DFT results

Formula, System, Functional, Remark, Post-adsorption work function φ [eV]
bare C54-phase TiSi₂(001), "intact adsorbed EtSH, coverage 0.64 per nm²", r2SCAN on r2SCAN+rVV10 geometries, "the thin slab distorts; the surface is metastable, as it has a lower form", 3.32
"p(2×1)-O/Mo(110) (0.5 ML, threefold hollow)", "intact adsorbed SiH4, coverage 0.89 per nm²", r2SCAN on r2SCAN+rVV10 geometries, "at best metastable, as a reacted form is lower", 4.65
clean W(110), "reacted SiH4 (split into SiH3 (on W) and H (on W)), coverage 0.88 per nm²", r2SCAN on r2SCAN+rVV10 geometries, other products may be lower, 4.72
clean Cu(111), "reacted GaCl3 (split into ClGa (on Cu) and 2 × Cl (on Cu)), coverage 1.14 per nm²", r2SCAN on r2SCAN+rVV10 geometries, other products may be lower, 5.38
clean Ru(0001), "intact adsorbed benzotriazole, coverage 0.99 per nm²", r2SCAN on r2SCAN+rVV10 geometries, -, 3.90
bare Ir(111), "intact adsorbed AlMe2(OiPr), coverage 0.98 per nm²", r2SCAN on r2SCAN+rVV10 geometries, "partly dissociated, with a bond stretched by over 18%", 4.54
bare TiN(100), "intact adsorbed EtI, coverage 0.86 per nm²", r2SCAN on r2SCAN+rVV10 geometries, -, 2.45
"bare, unpassivated (110) RuAl", "reacted HfCp(NMe2)3 (split into C11H22HfN3 (on Al and Ru) and H (on Ru)), coverage 1.00 per nm²", r2SCAN on r2SCAN+rVV10 geometries, other products may be lower, 3.56
"bare CoSi2(111), ending in a Si-Co-Si trilayer", "reacted AlMe2Cl (split into CH3AlCl (on Co and Si) and CH3 (on Si)), coverage 0.91 per nm²", r2SCAN on r2SCAN+rVV10 geometries, other products may be lower, 4.76
clean Co(0001), "reacted GeH4 (split into GeH (on Co) and 3 × H (on Co)), coverage 1.19 per nm²", r2SCAN on r2SCAN+rVV10 geometries, other products may be lower, 4.56
"bare, unpassivated (110) NiAl", "reacted CF (split into C (on Al and Ni) and F (on Al)), coverage 1.08 per nm²", r2SCAN on r2SCAN+rVV10 geometries, other products may be lower, 5.37
clean Rh(111), "reacted thiophene (rearranged), coverage 1.01 per nm²", r2SCAN on r2SCAN+rVV10 geometries, other products may be lower, 4.42
clean NiSi(010) slab (Miller indices referred to the Pnma cell with b shortest), "reacted AlMe2Cl (split into CH3AlCl (on Ni and Si) and CH3 (on Si)), coverage 0.89 per nm²", r2SCAN on r2SCAN+rVV10 geometries, "the thin slab distorts; the surface is metastable, as it has a lower form; other products may be lower", 4.63